{"compound": "alpha-MnMoO4-type CrO₄V", "method": "r²SCAN+U", "shear modulus [GPa]": 63, "Young modulus [GPa]": 168}
{"compound": "Fe₆SbSn", "space_group": "P6̄m2", "method": "r2SCAN meta-GGA", "volume [Å³ per atom]": 14.2}
{"compound": "CuIn₃Sb₂Te₂", "space_group": "P4̄m2", "method": "r²SCAN+rVV10", "shear modulus [GPa]": 22, "Young modulus [GPa]": 56}
{"compound": "As₄BaGe₂Rh₂", "space_group": "P1", "method": "r2SCAN meta-GGA", "D_calc [g/cm³]": 6.58, "formation energy with respect to competing phases [meV/atom]": 121, "E_coh per atom [eV atom⁻¹]": 4.11, "density of states at the Fermi level [per eV per atom]": 0.17}
{"compound": "B₅₀C₂Mg", "space_group": "P4̄", "method": "r2SCAN meta-GGA", "volume [Å³ per atom]": 7.3}
{"compound": "Al₂SeSi", "space_group": "I4̄2d", "method": "r2SCAN meta-GGA", "shear modulus [GPa]": 36, "Young modulus [GPa]": 91}
{"compound": "La₂MnO₆Sr", "space_group": "Cmcm", "method": "r²SCAN+U", "D_calc [g/cm³]": 5.78}
{"compound": "TiRu3B2", "space_group": "Pmm2", "method": "r2SCAN meta-GGA", "theoretical bandgap energy [eV]": 0.00}
{"compound": "AlB₃Ga₂", "space_group": "P2₁/m", "method": "r2SCAN meta-GGA", "volume [Å³ per atom]": 12.0}
{"compound": "Fe₈Si(213̄1) slab", "space_group": "R3̄", "method": "r2SCAN meta-GGA", "surface energy σ [J/m^2]": 2.52}
{"compound": "N₁₁Ta₆Ti₈", "space_group": "R3̄m", "method": "r2SCAN meta-GGA", "theoretical bandgap energy [eV]": 0.00}
{"compound": "α-Fe₂O₃", "space_group": "R3̄c", "method": "r²SCAN+U+rVV10", "net magnetization [μB per atom]": 0.00, "measured": "saturation moment per atom = 0.002 μB (α (hematite), in a saturating field, along perpendicular to [111], weak ferromagnetic moment of canted antiferromagnet)"}
{"compound": "B₂HoRu", "space_group": "Pnma", "method": "r2SCAN meta-GGA", "shear modulus [GPa]": 118, "Young modulus [GPa]": 296}
{"compound": "CoCuF₃", "space_group": "P2₁/c", "method": "r²SCAN+U", "D_calc [g/cm³]": 5.16, "formation energy with respect to competing phases [meV/atom]": 39, "density of states at the Fermi level [per eV per atom]": 0.04}
{"compound": "Cu₂O₅Zr₂", "space_group": "P1̄", "method": "r2SCAN meta-GGA", "D_calc [g/cm³]": 5.74, "formation energy with respect to competing phases [meV/atom]": 179, "E_coh per atom [eV atom⁻¹]": 6.20}
{"compound": "AgLi₂O₄Si", "space_group": "I4̄2m", "method": "r2SCAN meta-GGA", "formation energy [eV atom⁻¹]": -2.02}
{"compound": "FeInMo₂Ni₂O₈", "space_group": "Pmma", "method": "r²SCAN+U", "net magnetization [μB per atom]": 0.07}
{"compound": "PRbS₂Sc₂", "space_group": "P3̄m1", "method": "r²SCAN+rVV10", "formation energy [eV atom⁻¹]": -1.91}
{"compound": "2H-S₂Sn", "space_group": "P3̄m1", "method": "r²SCAN+rVV10", "net magnetization [μB per atom]": 0.00}
{"compound": "BGaHfO₅", "space_group": "Cc", "method": "r2SCAN meta-GGA", "net magnetization [μB per atom]": 0.00}
{"compound": "half-Heusler ScPtSb", "space_group": "F-43m", "method": "the RPA on formation and cohesion (on r²SCAN's orbitals)", "energy of formation from the elements within the RPA [eV atom⁻¹]": -1.24, "RPA cohesive energy [eV atom⁻¹]": 5.32}
{"compound": "LiAc2AgAs2Te", "space_group": "R3m", "method": "r²SCAN+rVV10", "net magnetization [μB per atom]": 0.00}
{"compound": "MgNdO₆OsPb", "space_group": "P2₁", "method": "r2SCAN meta-GGA", "shear modulus [GPa]": 70, "Young modulus [GPa]": 183}
{"compound": "Al₄O₃₂Si₁₃", "space_group": "P1", "method": "r2SCAN meta-GGA", "D_calc [g/cm³]": 2.40, "formation energy with respect to competing phases [meV/atom]": 90, "E_coh per atom [eV atom⁻¹]": 6.36}
{"compound": "CaSmNiFeO6", "space_group": "P-1", "method": "r²SCAN+U", "D_calc [g/cm³]": 6.13, "formation energy with respect to competing phases [meV/atom]": 5, "density of states at the Fermi level [per eV per atom]": 0.12}
{"compound": "As₂Mn₂Te₅Zn₆", "space_group": "I4̄m2", "method": "r²SCAN+rVV10", "bulk modulus K [GPa]": 56}
{"compound": "B₆Sb", "space_group": "R3̄m", "method": "HSE06 hybrid DFT", "theoretical bandgap energy [eV]": 2.94}
{"compound": "Fe₂Nb₃Pd", "space_group": "Fd3̄m", "method": "GGA-PBEsol", "D_calc [g/cm³]": 9.25, "formation energy with respect to competing phases [meV/atom]": 200, "density of states at the Fermi level [per eV per atom]": 0.99}
{"compound": "Mg₂MoO₄", "space_group": "P4₁22", "method": "r²SCAN+U", "volume [Å³ per atom]": 11.3}
{"compound": "NiPtGeO5", "space_group": "P21/c", "method": "r²SCAN+U", "remark": "the magnetic order is undecided", "net magnetization [μB per atom]": 0.25}
{"compound": "Ag₅S₄Ti", "space_group": "P1̄", "method": "r²SCAN+rVV10", "D_calc [g/cm³]": 6.18, "formation energy with respect to competing phases [meV/atom]": 37, "E_coh per atom [eV atom⁻¹]": 3.79}
{"compound": "Cs₂₃O₃₅Ti₁₂", "space_group": "Cm", "method": "r²SCAN+U", "theoretical bandgap energy [eV]": 2.41}